Simulation summary

trigonal PbSi5 (P3m1, No. 156), -2.4% strain applied along the [0001] axis; DFT (PBEsol); DOS within ~0.2 eV of E_F 0.145 states/eV per atom; E_strain 5.613 meV/atom; stress along the uniaxial loading direction (positive for tension) -3.312 GPa
trigonal RuCo (P3m1, No. 156), +1% isotropic strain within the (0001) plane; DFT (PBEsol); DOS within ~0.2 eV of E_F 1.090 states/eV per atom; spin polarization P close to the Fermi level -2.15 %; maximum site-projected spin moment 1.440 Bohr magnetons; E_strain 4.230 meV/atom; mean in-plane stress (negative in compression) 5.556 GPa
trigonal InB2Sb3 (P3m1, No. 156), under 1.5 GPa pressure; TPSS (remark: doubtful); DOS within ~0.2 eV of E_F 0.342 states/eV per atom
rhombohedral NiSnS3 (R3m, No. 160); rev-vdW-DF2; DOS within ~0.2 eV of E_F 0.498 states/eV per atom
trigonal TiMoN2 (P-3m1, No. 164), using the ZrMoN2 cell parameters; DFT (PBE) (remark: doubtful); DOS within ~0.2 eV of E_F 0.338 states/eV per atom
tetragonal Mg2Co3Pt3C2 (P-4m2, No. 115); DFT (PBEsol); DOS within ~0.2 eV of E_F 0.787 states/eV per atom; spin polarization P close to the Fermi level -12.81 %; maximum site-projected spin moment 1.102 Bohr magnetons
cubic ruthenium monoaluminide (P213, No. 198); DFT-LDA; DOS within ~0.2 eV of E_F 0.744 states/eV per atom
TiTaMo2 (Fm-3m); r2SCAN meta-GGA; DOS within ~0.2 eV of E_F 1.180 states/eV per atom; mean carrier speed at the Fermi energy 5.014 10⁵ m/s
cubic perovskite SrNbO3 (Pm-3m, No. 221), +2.4% [111] uniaxial strain, lateral dimensions fixed; DFT (PBE) (remark: doubtful); DOS within ~0.2 eV of E_F 0.246 states/eV per atom
orthorhombic CrMnO4 (Cmmm, No. 65), under 10 GPa pressure; r2SCAN meta-GGA; DOS within ~0.2 eV of E_F 0.202 states/eV per atom; spin polarization P close to the Fermi level -98.04 %; maximum site-projected spin moment 2.580 Bohr magnetons
rhombohedral PbCdTe2 (R-3m, No. 166), +1.2% strain applied along the [0001] axis; DFT (PBE); DOS within ~0.2 eV of E_F 0.086 states/eV per atom
tetragonal Pb2TiMnO6 (P4/mmm, No. 123); RPBE; DOS within ~0.2 eV of E_F 0.192 states/eV per atom; spin polarization P close to the Fermi level 88.19 %; maximum site-projected spin moment 2.872 Bohr magnetons